a-InGaZnO4 functionalized with OH at 6.9 groups/nm², surface Ga atom (bonded to 4 O, and to O of the adsorbate; 1.0 Å below the adsorbate-free surface's top heavy atom) beside the adsorbed product of the step O-Ti(OiPr)3* + H2O → O-Ti(OH)(OiPr)2* + iPrOH (earlier: Ti(OiPr)4 binds at O-H and loses OiPr as iPrOH), 0.86 nm⁻² coverage by r2SCAN ΔSCF on r2SCAN+rVV10 geometries (remark: its lab check passed, but had no case like this; one small patch, and a learned potential made the glass; the surface is metastable, as it has a lower form; the product may have lower forms) -> XPS chemical shift of Ga 2p3/2 from the substrate component 0.30 eV, Ga 2p3/2 BE shift from the substrate line (initial-state part only) -0.07 eV, relaxation contribution to the Ga 2p3/2 chemical shift with respect to the substrate peak 0.37 eV
hydroxylated (010) face of beta-Ga2O3 bearing 5.8 terminal and 5.8 bridging OH groups per square nanometer, surface Ga atom (bonded to 5 O, and to O of the adsorbate; 1.7 Å below the adsorbate-free surface's top heavy atom) beside the adsorbed product of the step O-ZnEt* + H2O → O-Zn(OH)* + C2H6 (earlier: ZnEt2 binds at O-H and loses Et as C2H6), 0.73 nm⁻² coverage by r2SCAN ΔSCF on r2SCAN+rVV10 geometries (remark: its lab check passed, but had no case like this; the product may have lower forms) -> XPS chemical shift of Ga 2p3/2 from the substrate component 0.08 eV, Ga 2p3/2 BE shift from the substrate line (initial-state part only) -0.18 eV, relaxation contribution to the Ga 2p3/2 chemical shift with respect to the substrate peak 0.26 eV
pristine GaN(10-10), surface Ga atom (bonded to 4 N, and to Al of the adsorbate; 1.1 Å below the adsorbate-free surface's top heavy atom) beside reacted AlMe3 (split into CH3Al (on Ga and N) and 2 × CH3 (on Ga)), 1.01 nm⁻² coverage by HSE06 ΔSCF on r2SCAN+rVV10 geometries (remark: its lab check passed, but had no case like this; other products may be lower) -> XPS chemical shift of Ga 2p3/2 from the substrate component 0.22 eV